crystal, case, method, remark, C_Q(¹⁷O) [MHz]
low-density non-crystalline InGaZnO₄ (mass density 5.53 g/cm³), "O atom (bonded to 1 In, 1 Ga and 1 Zn; 3.40 Å from the defect) at an O vacancy holding one H (charge -1; as H on metal; the missing O was bonded to 2 In, 1 Ga and 1 Zn; nearest metals Zn at 1.6 Å, In at 2.0 Å, In at 2.7 Å, Ga at 3.3 Å and Zn at 3.4 Å)", LAK on r²SCAN geometries, "such values missed their lab check; a learned potential made the glass; metals trap two of the electrons, and in HSE06 such forms are almost never as stable as charge +1; includes a lasting rearrangement of the glass", -2.82